Calculations on the neutral point defect La_{i} in anti-Th3P4-type La4Sb3 (28-atom cell) with PBE yield an average DOS within approximately ±0.4 eV of the Fermi level of 0.940 states/eV per atom.
With LAK, we obtain for fluorite-type cobalt disilicide an average DOS within approximately ±0.4 eV of the Fermi level of 0.333 states/eV per atom.
Calculations on As substituting for Si (next to 1 Mo, 5 Si and 4 W) in W3MoSi8 (space group Cmmm) (1 in 24) with r2SCAN yield an average DOS within approximately ±0.4 eV of the Fermi level of 0.122 states/eV per atom.
With PBE, we obtain for the neutral point defect Si_{i} in MnP-type platinum silicide (32-atom cell) an average DOS within approximately ±0.4 eV of the Fermi level of 0.333 states/eV per atom.
With GFN1-xTB (tight binding), we obtain for C1 Ge3 Si4 (space group P-43m) an average DOS within approximately ±0.4 eV of the Fermi level of 0.168 states/eV per atom and a formation energy referenced to the F-43m phases of SiGe and SiC of 138.2 meV per atom.
Calculations on the neutral point defect V_{O} (next to 2 Ru and 1 Ti) in titanium ruthenium oxide (TiRu3O8) (space group R-3) (24-atom cell) with LDA yield an average DOS within approximately ±0.4 eV of the Fermi level of 0.680 states/eV per atom.
With r2SCAN+rVV10, we obtain for NbMoSSe3 (space group P3m1) an average DOS within approximately ±0.4 eV of the Fermi level of 0.395 states/eV per atom.
With LAK, we obtain for KRbCrF6 (space group F-43m) (remark: doubtful) an average DOS within approximately ±0.4 eV of the Fermi level of 0.423 states/eV per atom and a spin polarization P close to the Fermi level of 100 %.